First-principles data

r2SCAN on r2SCAN+rVV10 geometries predicts that a Si atom (in SiH3; bonded to 3 H, and to O of the surface) of the adsorbed product of the step O-H* + SiH3(NiPr2) → O-SiH3* + HNiPr2 on 4H-SiC(0001), with one OH on each top Si atom (coverage 1.02 per nm²) (remark: an idealized termination; the product may have lower forms) has a Bader charge of Si (ground state) of 2.80 e, a Bader charge of Si (with the core hole, counting its charge) of 2.23 e and an adsorbate's gain of Bader electrons with the core hole (which overstates the charge transfer) of 0.26.

PBEsol at r2SCAN's lattice predicts that an O_As center in gallium arsenide (GaAs) (charge +1, C3v symmetry, local vibrational mode: the highest of 2, 2-fold degenerate) has a harmonic wavenumber (64-site cell, one k-point) of 382 cm-1.

HSE06 hybrid DFT predicts that N on O's site next to Ta on Hf's site in HfZrO4 (Pc) (polar orthorhombic phase, Hf and Zr in alternate (001) planes, charge +1, spin 1/2, on the O site with 2 Hf and 1 Zr at a mean 2.11 Å, about C1 symmetry, nucleus: O with 2 Zr at 2.03 to 2.15 Å and 1 Hf at 2.14 Å, 2.86 Å from the atom with the most spin) (remark: this charge is never the stable one) has an isotropic ¹⁷O hyperfine coupling a of -6.98 MHz, an axial ¹⁷O hyperfine coupling b (A∥ = a + 2b) of -3.28 MHz, a quadrupole coupling eQVzz/h of ¹⁷O of 1.85 MHz, a field-gradient asymmetry η of 0.85, a net spin on the atom (in its Voronoi cell) of 0.018 electrons and a net s spin on the atom (in its PAW sphere) of 0.001 electrons.

r2SCAN molecular dynamics predicts that one impact of a neutral 25 eV H atom on amorphous SiO2 with 4.1 Si-CH3 per nm² (incident along the normal, on a line that passes 0.98 Å from H 1.2 Å above the top and 1.54 Å from H 1.4 Å above the top, slab at 0 K) (remark: one trajectory, not a mean; a learned potential made the glass) has a closest approach of the projectile to any C atom of 1.65 Å, a closest approach of the projectile to any H atom of 0.99 Å, a closest approach of the projectile to any O atom of 0.81 Å, a closest approach of the projectile to any Si atom of 0.97 Å, a greatest recoil energy of any of the slab's O atoms of 0.38 eV and a greatest recoil energy of any of the slab's Si atoms of 0.42 eV.

LAK on r2SCAN geometries gives an O atom (bonded to 2 In and 2 Ga at 2.03 to 2.25 Å) in amorphous indium gallium oxide with an atomic In:Ga ratio of 2:1 (quenched structure 4, no defects) (remark: such values missed their lab check; a learned potential made the glass; the sign means little, as η is near 1) a quadrupole coupling C_Q of ¹⁷O of 1.09 MHz.

ωB97M-V//ωB97X-D3(BJ) predicts that gaseous Ti(NMe2)3(SMe) (name: tris(dimethylamido)(methanethiolato)titanium) has a change in the cation's energy on relaxing from the neutral's geometry of -0.58 eV.

HSE06 hybrid DFT predicts that N_O near the interface of the SiO2-capped polar faces of Al0.25Ga0.75N (SiO2/Al0.25Ga0.75N interface #2 (N-polar, (000-1)), 1.2 Å on the amorphous SiO2 side, bonded to 2 Si) (remark: one site in one model; includes a wider rearrangement of the stack; not converged with the cell's size; this method missed its lab check) has a transition level above valence band of Al0.25Ga0.75N (+2/+1) of 0.58 eV, a transition level below conduction band of Al0.25Ga0.75N (+2/+1) of 3.14 eV, a transition level above valence band of amorphous SiO2 (+2/+1) of 1.44 eV, a transition level below conduction band of amorphous SiO2 (+2/+1) of 6.04 eV, a transition level above valence band of Al0.25Ga0.75N (+1/-1) of 2.39 eV and a transition level below conduction band of Al0.25Ga0.75N (+1/-1) of 1.33 eV.

HSE06 on r2SCAN geometries gives a Zn atom (bonded to 4 O; 3.94 Å from the defect) at an O vacancy with one H 2.3 Å away (charge -1; as H on metal; the missing O was bonded to 2 In and 2 Zn; the metals nearest to the vacant site are Zn at 1.6 Å, In at 1.8 Å, Zn at 1.9 Å, In at 2.3 Å and Ga at 3.4 Å) in amorphous InGaZnO4 (cooled at 270 K/ps) (remark: such values missed their lab check; a learned potential made the glass; it may ionize in a larger cell; metals trap two of the electrons, and in HSE06 such forms are almost never as stable as charge +1; the sign means little, as η is near 1) a quadrupole coupling C_Q of ⁶⁷Zn of -10.0 MHz.

r2SCAN meta-GGA gives an O atom (bonded to 4 In; 2.46 Å from the defect) at an O vacancy with one H 3.4 Å away (charge -1; as H on metal; the missing O was bonded to 3 In and 1 Zn; the metals nearest to the vacant site are Zn at 1.6 Å, In at 1.9 Å, In at 1.9 Å, In at 2.8 Å and In at 3.4 Å) in amorphous indium zinc oxide with an atomic In:Zn ratio of 1:1 (remark: not checked against measurements; a learned potential made the glass; it may ionize in a larger cell; metals trap two of the electrons, and in HSE06 such forms are almost never as stable as charge +1; without the cell's charged background, about 0.2 eV higher per unit of positive charge; with the core hole its sign may differ) an initial-state O 1s binding-energy shift (relative to its element's mean in the defect-free film) of 0.13 eV and an initial-state O 1s binding-energy shift (relative to the same atom without the defect) of -0.12 eV.

HISS predicts that a Fe_La center in hexagonal lanthanum oxide (P-3m1) (total magnetic moment 5 μB for q = 0 and 4 μB for q = -1) (remark: one vibration describes it poorly; the host also self-traps holes; such values missed their lab check) has an emission width at 0 K (hole capture at charge -1) of 0.41 eV.

ωB97M-V/SMD//B3LYP-D4 gives the aqueous cleavage of the Si-N bond of Si(NH2)(OH)2-NH2 (a cluster model of silicon nitride) by two HF (3 further explicit waters, etchant at 1 mol/L, its parts already together, an alternative to the lowest path found, associative path) (remark: this method missed its lab check; ωB97M-V's Si-N barriers are far below those from measured etch rates) a Gibbs energy barrier at 25 °C (largest rise from the reactants or any minimum reached first) of 47.1 kJ/mol.

DD-PBE0 on HSE06 geometries gives a Cu_Ge center in rutile germanium dioxide (P4_2/mnm) (charge +1, spin 2, about C2v symmetry, nucleus: Cu with 6 O at 1.90 to 1.98 Å, part of the defect and with the most spin) (remark: not checked against measurements; the sign means little, as η is near 1) a quadrupole coupling eQVzz/h of ⁶³Cu of -8.42 MHz.

rev-vdW-DF2 predicts that the reaction Al(CH3)2Cl* → Al(CH3)2* + Cl* on Al-terminated Al3Ta(110) precovered with 8.6 CH3O per nm² (1.4 nm² cell) (remark: this method missed its lab check on clean surfaces' barriers; the layer has a lower arrangement that the search missed; the saddle has no imaginary mode on a rigid slab; the surface itself rearranges; the layer rearranges into a higher form than its reference, and a lower one may exist) has an energy of the transition state relative to the gas-phase reactant of 1.56 eV.

harmonic transition-state theory on optB88-vdW//rev-vdW-DF2 gives the reaction AlCpCl* → Al(Cp)* + Cl* on Al/Cu-terminated θ-CuAl2(101) (remark: the same calculation in rev-vdW-DF2 missed its lab check on barriers) a log10 of the forward rate constant in s⁻¹ (200 °C) of 11.5, a log10 of the forward rate constant in s⁻¹ (300 °C) of 11.6, a log10 of the forward rate constant in s⁻¹ (400 °C) of 11.7 and a log10 of the backward rate constant in s⁻¹ (300 °C, per site at unit coverages) of 11.9.

r2SCAN meta-GGA gives an O atom (bonded to 2 In, 1 Ga and 1 Zn; 3.35 Å from the defect) at an O vacancy holding one H (charge -1; as H on metal; the missing O was bonded to 3 In and 1 Zn; nearest metals In at 1.6 Å, In at 2.0 Å, Zn at 2.1 Å, In at 2.7 Å and In at 3.4 Å) in amorphous mixed oxide of indium, gallium and zinc in the atomic proportions 5:1:3 (remark: such values missed their lab check; a learned potential made the glass; it may ionize in a larger cell; metals trap two of the electrons, and in HSE06 such forms are almost never as stable as charge +1) a quadrupole coupling C_Q of ¹⁷O of -3.00 MHz and a field-gradient asymmetry η of 0.89.

r2SCAN meta-GGA predicts that P42/mnm SnO2 with [I_O] = 1.1×10²¹ cm⁻³ (2.08% of O sites) (neutral dopant superlattice, lattice fixed at the undoped r2SCAN value, Cs site, without SOC) (remark: not checked against measurements; another form is close in energy, and other methods may prefer it) has a Fermi level above the conduction band edge (undoped host with as many electrons in jellium) of 1.297 eV.

r2SCAN meta-GGA gives Mg on Hf's site next to interstitial H in monoclinic HfO2 (P21/c) (net spin 0 μB at charge +1 and 1 μB at charge 0) (remark: one charge is never the lowest (negative U); one vibration describes it poorly; from an extrapolated curve; such barriers missed their lab check, and real ones can be far lower) a classical capture barrier from the configuration-coordinate curves (electron capture at charge +1) of 0.01 eV and a Marcus capture barrier (electron capture at charge +1) of 0.07 eV.

r2SCAN+rVV10 gives a GaS multilayer of 4 layers with stacking sequence AbbA, CaaC, AbbA, BaaB (sites labeled bottom to top, uppercase for anions and lowercase for cations) (remark: not checked against measurements) a valence band maximum relative to the vacuum above (at 0.03 of the way from Γ to K) of -5.972 eV, a share of the valence band maximum on layer 1 from the bottom of 14 %, a share of the valence band maximum on layer 2 from the bottom of 37 %, a share of the valence band maximum on layer 3 from the bottom of 36 %, a share of the valence band maximum on layer 4 from the bottom of 13 % and a conduction band minimum relative to the vacuum above (at M) of -3.892 eV.

RPBE//rev-vdW-DF2 gives the reaction Al(N(CH3)2)2I* → Al(N(CH3)2)I* + N(CH3)2* on Al-terminated D023-ZrAl3(110) an activation barrier from the adsorbed reactant of 0.58 eV and an energy of the transition state relative to the gas-phase reactant of -0.93 eV.

RPBE on rescaled rev-vdW-DF2 geometries gives interstitial B in the subsurface of Si-terminated PtSi(011) (cell axes with b < a < c, 1.3 B/nm², most stable site within the top 2.37 Å) (remark: the same calculation in rev-vdW-DF2 missed its lab check on pure metals; a host atom moved far off its site) an absorption energy (B taken from gaseous BH3 minus 3/2 H2, negative if exothermic) of 1.06 eV.

LAK on r2SCAN geometries gives an O atom (bonded to 4 Zn; 2.82 Å from the defect) at an O vacancy holding two H (charge 0; as two H on metals; the missing O was bonded to 2 In and 2 Zn; nearest metals Zn at 2.1 Å, Zn at 2.1 Å, In at 2.2 Å, In at 2.8 Å and Zn at 3.2 Å) in amorphous In-Zn oxide (In:Zn = 1:5) (remark: such values missed their lab check; a learned potential made the glass) a quadrupole coupling C_Q of ¹⁷O of -2.16 MHz.

r2SCAN+rVV10 predicts that the etch step (*Ge)(*GeF)GeF2 + H(g) → (*Ge)GeHF2 + *GeF• (H• breaking the Ge-Ge chain bond; once the site has reacted with 1 F2) on Ge(110) capped by a monolayer of F, one on each topmost Ge (surface unit cell of 1.36 nm²) has a zero-point correction to the reaction energy (from the separated reactants to the product) of 0.20 eV.

HSE06 at r2SCAN's lattice predicts that B on Si's site next to N on O's site in Si2N2O (Cmc21) (charge +2, C1 symmetry) (remark: the ground state's spin is unsure) has a bond length N-N (at the defect) of 1.259 Å and a bond length B-N (the shortest at the defect) of 1.381 Å.

rev-vdW-DF2 gives the reaction HCHO* → HCO* + H* on Mo(110) precovered with 10.7 F per nm² (1.12 nm² cell) (remark: this method missed its lab check on clean surfaces' barriers; the layer rearranges into a higher form than its reference, and a lower one may exist; the layer has a lower arrangement that the search missed) an activation barrier from the adsorbed reactant of 0.45 eV and a reverse activation barrier from the separately adsorbed products of 0.92 eV.

harmonic transition-state theory on RPBE//rev-vdW-DF2 gives the reaction CHCHCCHCC* → CCHCC* + C2H2* on Ir(100) a log10 of the forward rate constant in s⁻¹ (200 °C) of -0.2, a log10 of the forward rate constant in s⁻¹ (300 °C) of 2.1, a log10 of the forward rate constant in s⁻¹ (400 °C) of 3.8 and a log10 of the backward rate constant in s⁻¹ (300 °C, per site at unit coverages) of 1.8.

rev-vdW-DF2 predicts that one Ag atom adsorbed on Si(111) with each topmost Si atom capped by a single Cl (remark: the same calculation in r2SCAN+rVV10 missed its lab check on barriers) has a hopping diffusion barrier in the easiest direction of 0.114 eV.

RPBE on r2SCAN+rVV10 geometries predicts that single Zr atom on suspended single-layer 1T-ZrS2 with one V_S in the top face (remark: not checked against measurements) has a barrier to pass through the sheet from its deepest site of 2.05 eV.

PBE0-D3(BJ)/SMD//B3LYP-D4 gives F⁻ cleavage of Si-C in SiF3-C2H5(aq), a cluster model of a low-κ film as made or after plasma (extra explicit waters: 3, etchant: 1 M, mechanism: associative) (remark: this method missed its lab check; the change with temperature is unreliable) a log10 of the Eyring rate per bond in s⁻¹ (80 °C, 1 mol/L of etchant) of -7.6.

r2SCAN on r2SCAN+rVV10 geometries predicts that the reaction Si-O + CH3OH → Si-OCH3 + H-O of one molecule with one Si-O bond in borophosphosilicate glass with a 3:2:14 molar ratio of boron to phosphorus to silicon (model composition Si28B6P4O75) (at a typical Si–O–Si linkage of 138°, breaking bond 1.6 Å, target Si bonded to 4 O, leaving O to 2 Si) (remark: not checked against measurements; the glass is a bond-switching model) has an energy of the molecule beside the bond before it reacts (relative to the free gas and the empty glass) of 0.51 eV.

HSE06 hybrid DFT gives the (O_C–B_C) defect complex in cubic diamond (carbon) (ground-state configuration in each charge state) (remark: the spin is unsure) a change in formation energy at a hydrostatic volume change of -1.5% (charge -1, Fermi level at the valence band top) of 243 meV, a change in formation energy at a hydrostatic volume change of +1.5% (charge -1, Fermi level at the valence band top) of -242 meV, a change in formation energy at -2% biaxial strain in the (001) plane in the most favourable orientation (charge -1, Fermi level at the valence band top) of 224 meV, a change in formation energy at +2% biaxial strain in the (001) plane in the most favourable orientation (charge -1, Fermi level at the valence band top) of -933 meV, a change in formation energy at -1% strain under uniaxial stress along [110] in the most favourable orientation (charge -1, Fermi level at the valence band top) of -60 meV and a change in formation energy at +1% strain under uniaxial stress along [110] in the most favourable orientation (charge -1, Fermi level at the valence band top) of -275 meV.

RPBE//rev-vdW-DF2 gives the reaction RhCp(CO)2* → Rh(cyclo[CCHCHCHCH])(CO)2* + H* on Rh(211) precovered with 7.9 O per nm² (1.78 nm² surface supercell) (remark: the layer rearranges into a higher form than its reference, and a lower one may exist; an adsorbate's ring lies on the surface, and has nearly left its metal; the reactant is unbound in this method, so this means little) an activation barrier from the adsorbed reactant of 1.01 eV.

DD-PBE0 on r2SCAN geometries gives molybdenum interstitial in amorphous SrTiO3 (charge q = 0, average of all cells) (remark: not checked against measurements; a learned potential made the glass; a saddle is unconfirmed; an electronic state is unsure) a barrier to migrate 10 Å from its lowest site of 4.00 eV.